First-principles data

RPBE//rev-vdW-DF2 run on reaction Ru(dmbd)(CO)3(g) + 6 (CH3)2NNH2(g) → Ru(s) + 6 CH3NCH2(g) + 6 HCN(g) + 3 CO(g) + 11 H2(g), dmbd: 2,3-dimethylbutadiene (remark: this method missed its lab check, putting depositions too far uphill) finished: electronic energy of reaction = 11.60 eV, thermodynamic driving force as ΔG of reaction at 200 °C, each gas at 1 bar = -4.71 eV, thermodynamic driving force as ΔG of reaction at 300 °C, each gas at 1 bar = -7.42 eV, thermodynamic driving force as ΔG of reaction at 400 °C, each gas at 1 bar = -10.16 eV
RPBE//rev-vdW-DF2 run on reaction Sc(N(CH3)2)3(g) + 3/2 [AlI3]2(g) + 3 H2(g) → Al3Sc(s) + 3 HCN(g) + 3 CH4(g) + 9 HI(g) (remark: this method missed its lab check, putting depositions too far uphill) finished: electronic energy of reaction = 10.91 eV, thermodynamic driving force as ΔG of reaction at 200 °C, each gas at 1 bar = 3.47 eV, thermodynamic driving force as ΔG of reaction at 300 °C, each gas at 1 bar = 2.14 eV, thermodynamic driving force as ΔG of reaction at 400 °C, each gas at 1 bar = 0.81 eV